Formula; Space group; Case; Theory; Remark; ¹⁷O A-tensor eigenvalue of smallest magnitude [MHz]; ¹⁷O A-tensor eigenvalue of intermediate magnitude [MHz]; ¹⁷O HFC principal value A_ii (greatest in magnitude) [MHz]; Core spin-polarisation contribution to A_iso(¹⁷O) [MHz]
monoclinic ZrO2; -; Cl(O)–Mg(Zr) pair, charge -2, spin 1/2, on the O site with 3 Zr at a mean 2.09 Å, about C1 symmetry, nucleus: O with 4 Zr at 2.12 to 2.29 Å, 2.12 Å from the atom with the most spin; HSE; -; 6.56; 9.12; -11.9; 3.06
B1 MgO; -; Sc(Mg)–Va(Mg) pair, charge +2, spin 3/2, about C2v symmetry, nucleus: O with 5 Mg at 2.09 to 2.20 Å, 2.97 Å from the atom with the most spin, mean of 2 alike; HSE; -; 10.8; 13.1; -67.3; 23.7
alpha-Al2O3; -; N(O)–Cu(i) pair, charge -1, spin 1/2, about C1 symmetry, nucleus: O with 4 Al at 1.85 to 2.08 Å, 2.08 Å from the atom with the most spin; HSE; this charge is never the stable one; -161; -162; -205; 9.05
InGaZnO4; P2/m, no. 10; Ga(Zn)–Li(Zn) pair, Ga and Zn ordered in rows, charge +1, spin 1/2, about C1 symmetry, nucleus: O with 2 Ga at 1.85 to 2.12 Å and 2 Zn at 2.05 to 2.06 Å, 2.62 Å from the atom with the most spin; HSE; -; 3.72; 3.93; -31.6; 9.83
ferroelectric orthorhombic HfO2; -; Ti(Hf)–Zr(Hf) pair, charge -1, spin 1/2, about C1 symmetry, nucleus: O with 2 Hf at 2.01 to 2.10 Å and 1 Ti at 2.11 Å, 2.11 Å from the atom with the most spin; HSE; the electron may be partly the host's own; 0.21; 4.44; 4.62; -0.16
β-Ga2O3; C2/m, no. 12; Ca(Ga)–Va(O) pair, charge +2, spin 1/2, on the Ga site with 4 O at a mean 1.84 Å and the O site with 3 Ga at a mean 1.91 Å, about C1 symmetry, nucleus: O with 3 Ga at 1.85 to 1.99 Å, 2.58 Å from the atom with the most spin; HSE; -; -5.88; -5.95; -66.0; 17.0
zircon-type HfSiO4; -; Cu(Hf) center, charge 0, spin 3/2, about Cs symmetry, nucleus: O with 1 Si at 1.67 Å and 1 Hf at 2.15 Å, 2.88 Å from the atom with the most spin; HSE; "a lower, rearranged state exists; the ground state is unsure"; 22.1; 22.4; -95.3; 32.7
anatase TiO2; I4_1/amd, no. 141; Ni(Ti) center, charge +1, spin 1/2, about Cs symmetry, nucleus: O with 1 Ni at 1.84 Å and 2 Ti at 2.17 to 2.39 Å, with the most spin; HSE; a lower, rearranged state exists; 66.4; 83.0; -325; 121
zincite (ZnO); -; Ag(Zn)–S(O) pair, charge 0, spin 1/2, about C3v symmetry, nucleus: O with 4 Zn at 1.96 to 1.98 Å, 5.41 Å from the atom with the most spin, mean of 3 alike; HSE; -; -3.84; -3.86; -11.4; 2.01
bixbyite In2O3; Ia-3; Ge on In's site next to Mg on In's site, charge +1, spin 1/2, on the In site with 6 O at a mean 2.18 Å and the In site with 6 O at a mean 2.19 Å, about C1 symmetry, nucleus: O with 1 Mg at 2.09 Å and 3 In at 2.21 to 2.23 Å, 2.53 Å from the atom with the most spin; HSE; a lower, rearranged state exists; -5.54; -5.86; -79.2; 21.3
ordered Hf0.5Zr0.5O2; Pc, no. 7; F(O)–Sc(Hf) pair, polar orthorhombic phase, Hf and Zr in alternate (001) planes, charge -1, spin 1/2, on the O site with 2 Hf and 1 Zr at a mean 2.11 Å, about C1 symmetry, nucleus: O with 2 Hf at 2.13 to 2.27 Å and 2 Zr at 2.14 to 2.17 Å, 2.17 Å from the atom with the most spin; HSE; -; -0.42; -1.24; -17.0; 3.06
bixbyite Y2O3; -; Al(Y)–Al(Y) pair, charge +1, spin 1/2, on the Y site with 6 O at a mean 2.28 Å and the Y site with 6 O at a mean 2.28 Å, about C1 symmetry, nucleus: O with 1 Al at 1.97 Å and 2 Y at 2.50 to 2.52 Å, with the most spin; HSE; a lower, rearranged state exists; 75.5; 75.7; -297; 107
Si2N2O; Cmc2_1, no. 36; F(O)–O(N) pair, charge +1, spin 1/2, about C1 symmetry, nucleus: O with 2 Si at 1.60 to 1.63 Å, 3.78 Å from the atom with the most spin; HSE; this charge is never the stable one; -4.91; -4.99; -6.48; 0.23
α-quartz GeO2; P3_121, no. 152; Y(Ge)–Va(O) pair, charge 0, spin 1/2, about C1 symmetry, nucleus: O with 2 Ge at 1.76 to 1.78 Å, 2.57 Å from the atom with the most spin; HSE; this charge is never the stable one; -92.1; -92.4; -123; 6.68
low quartz (SiO2); -; Ge(Si)–Mg(Si) pair, charge -1, spin 1/2, about C1 symmetry, nucleus: O with 1 Si at 1.61 Å and 1 Mg at 1.92 Å, 2.57 Å from the atom with the most spin; HSE; HSE06, which gave the structure, may spread the hole too far; 17.7; 18.6; -166; 51.2
antiferrodistortive SrTiO3; -; Co(Ti) center, charge 0, spin 1/2, about C1 symmetry, nucleus: O with 1 Co at 1.83 Å, 1 Ti at 2.13 Å and 4 Sr at 2.63 to 2.79 Å, 1.83 Å from the atom with the most spin; HSE; some of the distortion may be the host's own; -0.28; 18.2; -35.8; 3.50